Calculated properties

Formula  Space group  Case  Theory  Remark  Result  experimental value
extra magnesium atom in organosilicate glass (SiCOH) with one methyl group per three Si  -  mean over the most stable site of each cell  HSE06 on r2SCAN geometries  not checked against measurements; the glass is a bond-switching model  transition level above valence band (+2/0) 4.02 eV  -
monoclinic hafnium(IV) oxide  P2$_1$/c  sulfur atom occupying an oxygen lattice site (SO), 3-coordinate O site, mean O–Hf bond length 2.08 Å, spin-only moments 1 μB (charge +3) and 0 μB (charge +2)  DD-r2SCAN  it has rearranged away from the named sites; one charge is never the lowest (negative U)  transition level above valence band (+3/+2) 1.30 eV; transition level below conduction band (+3/+2) 5.28 eV  -
Ti_S(inner) in freestanding 1L TiS$_3$  -  -  DFT-HSE06  a shallow level, mostly set by the cell's size; depends on the cell's size; the same atoms are lower as another defect; such values missed their lab check  transition level above valence band (+1/0) 0.80 eV; transition level below conduction band (+1/0) 0.29 eV; transition level relative to the vacuum level (+1/0) -4.97 eV  -
ferroelectric LiTaO3  R3c  Si on Ta's site  G0W0@r2SCAN + r2SCAN relaxation energies  the host's gap is unsure; the carriers probably lie mostly on the host's atoms; not converged with the cell's size; not checked against measurements  transition level above valence band (+3/-1) 1.47 eV  -
interstitial oxygen in amorphous indium gallium oxide (In:Ga = 2:1)  -  averaged over sites  DFT-HSE06  a learned potential made the glass; not checked against measurements, and a related check on crystals missed  transition level above valence band (0/-2) 1.66 eV  -
cubic Sc2O3  Ia-3  interstitial F  r2SCAN with HSE06 band edges  a lower state may be missing; a charge may not be stable; the host's gap may be too narrow; the carriers probably lie mostly on the host's atoms; the guest may have taken a host atom's site  transition level above valence band (+1/-1) 1.31 eV; transition level below conduction band (+1/-1) 4.38 eV  -
zinc-blende GaAs  F-43m  Ti on Ga's site  DFT-HSE06  spin-orbit coupling matters here, and is left out; less sure for a partly filled d or f shell; this method missed its lab check  transition level above valence band (+1/0) 0.27 eV; transition level below conduction band (+1/0) 1.09 eV; transition level above valence band (0/-1) 1.20 eV; transition level below conduction band (0/-1) 0.15 eV  GaAs (F-43m): defect level above the valence band = 0.6 eV (for Ti, donor, Ti3+/Ti4+, Ga site, capacitance spectroscopy), defect level below the conduction band = 1 eV (for Ti, donor, substitutional, DLTS and capacitance transient), defect level above the valence band = 1.29 eV (for Ti, acceptor (-/0), substitutional on cation site)
orthorhombic tritantalum pentanitride  -  interstitial copper (Cu$_{i}$)  DFT-HSE06  a lower state may be missing; less sure for a partly filled d or f shell; a charge may not be stable; this method missed its lab check  transition level above valence band (+3/+2) 0.11 eV; transition level below conduction band (+3/+2) 2.17 eV  -
wurtzite cadmium monosulfide  -  arsenic atom occupying a cadmium lattice site (AsCd)  DFT-HSE06  -  transition level above valence band (+1/0) 1.93 eV; transition level below conduction band (+1/0) 0.30 eV  -
α-trisilicon tetranitride  -  interstitial aluminum (Al$_{i}$)  G0W0@r2SCAN + r2SCAN relaxation energies  a lower state may be missing; an unsure finite-size correction; the host's gap may be too narrow; not converged with the cell's size; not checked against measurements  transition level above valence band (+3/+2) 2.19 eV  -
HfSiO4  I41/amd  Zn on Hf's site, in its lowest form at each charge  DFT-r2SCAN  not checked against measurements  transition level above valence band (0/-2) 0.28 eV; pressure coefficient of the transition level's height above the valence band (0/-2) 1 meV/GPa; pressure coefficient of the transition level's depth below the conduction band (0/-2) 24 meV/GPa  -
free-standing 1T-HfSe$_2$ monolayer with P at the Se site  -  -  rev-vdW-DF2  depends on the cell's size; one charge is never the lowest in HSE06 (negative U); such values missed their lab check  transition level above valence band (+1/0) -0.62 eV; transition level below conduction band (+1/0) 1.19 eV; transition level relative to the vacuum level (+1/0) -6.31 eV  -
O_Cl defect in a free-standing BiOCl monolayer  -  -  r2SCAN+rVV10  such values missed their lab check  transition level above valence band (0/-1) 0.76 eV; transition level below conduction band (0/-1) 2.44 eV; transition level relative to the vacuum level (0/-1) -6.95 eV  -
N_O defect in a-In-Ga-Zn-O with a cation ratio of In:Ga:Zn = 1:1:2  -  site: O, original bonds: O–Ga 1.86 Å, O–Ga 1.88 Å, O–Zn 1.99 Å  DFT-HSE06  a learned potential made the glass; not checked against measurements, and a related check on crystals missed; one site in one model; includes a lasting rearrangement of the glass  transition level above valence band (+1/-1) 1.24 eV  -
Al$_7$ScN$_8$  Cm  boron atom occupying a nitrogen lattice site (BN), chemically ordered alloy, 2a site, 4 Al neighbors, mean bond length 1.94 Å  DD-RSH-CAM  -  transition level above valence band (-1/-2) 3.90 eV; transition level below conduction band (-1/-2) 2.11 eV  -
oxygen interstitial (O_i) in a-In-Ga-Zn-O with In:Ga:Zn = 1:2:1  -  at a site where it rests at charge 0 as a peroxide ion, with O bonded to Zn at 2.08 Å, Ga at 2.17 Å, In at 2.22 Å, and O bonded to Ga at 2.12 Å, In at 2.18 Å  DFT-r2SCAN  a learned potential made the glass; not checked against measurements, and a related check on crystals missed; one site in one model  transition level above valence band (0/-2) 0.30 eV  -